Calculated properties

4H-silicon carbide in #186, osmium-for-silicon substitution, 4H polytype, charge +2, spin 1, on the quasi-cubic site of Si, about C3v symmetry, nucleus: Si with 4 C at 1.86 to 1.94 Å, 3.11 Å from the atom with the most spin, mean of 3 alike by DD-PBE0 on HSE06 geometries (remark: the isotropic part lacks core polarization) → isotropic ²⁹Si hyperfine coupling a -20.1 MHz, axial ²⁹Si hyperfine coupling b (A∥ = a + 2b) -2.98 MHz